First-principles data

We ran r²SCAN+U and HSE06 on triclinic Na2Co(SeO4)2·2H2O (P-1, No. 2) and found that its static permittivity is 7.2.
We ran DFT-r2SCAN on alpha-Bi2Mo3O12 and found that its static permittivity is 25.3. Experimentally, it has a static permittivity of 19 (ceramic, at microwave frequency).
We ran r²SCAN and r²SCAN+rVV10 on rhombohedral Sr4TeS3 (R-3m, No. 166) and found that its static permittivity is 10.5.
When SrCa8As6 (R-3) is calculated with r²SCAN and r²SCAN+rVV10, the static permittivity is 14.0.
We ran r²SCAN and r²SCAN+rVV10 on triclinic Be2(BO3)(OH)·H2O (P1, No. 1) and found that its static permittivity is 5.2.
We ran r²SCAN+U and HSE06 on ZnMnF5 (C2/c) and found that its static permittivity is 7.9.
We ran DFT-r2SCAN on monoclinic YScW2N6 (C2/c, No. 15) and found that its static permittivity is 15.6.
We ran r²SCAN and r²SCAN+rVV10 on triclinic SeS (P1, No. 1) and found that its static permittivity is 7.8.
When BaBiAlO4 (P21/m) is calculated with DFT-r2SCAN, the static permittivity is 12.4.
We ran DFT-r2SCAN on tetragonal Cu2GaBSe4 (I-4, No. 82) and found that its static permittivity is 10.9.
We ran r²SCAN and r²SCAN+rVV10 on orthorhombic KHg(CN)2I (Cmcm, No. 63) and found that its static permittivity is 12.1.
When rhombohedral TlErTe2 (R-3m, No. 166) is calculated with r²SCAN and r²SCAN+rVV10, the static permittivity is 20.3.
When FeC4O4·2H2O (R-3) is calculated with r²SCAN+U+rVV10 and HSE06, the static permittivity is 4.2.
We ran DFT-r2SCAN on rhombohedral KZn2(BO3)Br2 (R32, No. 155) and found that its static permittivity is 4.9.
We ran r²SCAN+U and HSE06 on orthorhombic Cs2MnP2O7 (Pnma, No. 62) and found that its static permittivity is 6.3.
We ran r²SCAN+U and HSE06 on monoclinic SrCoAs2O7 (P21/c, No. 14) and found that its static permittivity is 7.9.